Computed values

1. tetragonal ScZnBi in I4/mmm: r²SCAN DOS near E_F (about ±0.2 eV) 0.730 states/eV per atom
2. YCr2AlO6 in R3, R3 order with 50% unlike pairs: PBEsol (remark: not the ground state) V/N 10 Å³/atom
3. monoclinic B5N3As2 in Cm: r²SCAN cell parameter a 9.554 Å, b-axis lattice constant 2.907 Å, lattice parameter c 7.165 Å, ρ 4.703 g/cm^3, mean distance to the closest neighbouring atom 1.676 Å, conventional-cell β 119.2 deg
4. TiV3Cr8 in P-4m2: LDA (remark: doubtful: it includes the strain energy of another functional's geometry) E_form 0.0 eV/atom
5. Mg5NbO6 in C2/m: r²SCAN (remark: doubtful: a missing or small moment may come from starting with too little spin, or none) mean Nb-site bond distance (CN = 6) 2.231 Å
6. orthorhombic Cu2Co3 in Fmmm, pressurized to 5 GPa: PBEsol V/N 11 Å³/atom
7. monoclinic C18H10Cl2N2 in P21/c: MVS (remark: doubtful) effective mass of electrons 3.72 m0
8. C6H6N2O2Te in P-1, at 2 GPa: HSE06+D3(BJ) V/N 10 Å³/atom
9. monoclinic AlB3P3As in Cm: GFN1-xTB (tight binding) harmonic average of the effective mass of holes over crystal directions 0.251 m0
10. orthorhombic Cu2GeTe3 in Imm2, [001] axis strained uniaxially by +1%: HSE06 DOS near E_F (about ±0.2 eV) 0.067 states/eV per atom
11. hexagonal FeWP2 in P-6m2: vdW-DF3-opt2 (remark: doubtful: it includes the strain energy of another functional's geometry) E − E(P63/mmc ordering) 59.84 meV/atom
12. monoclinic C7H3IN4 in P21, pressurized to 1.5 GPa: HSE06+D3(BJ) calculated energy band gap 3.3 eV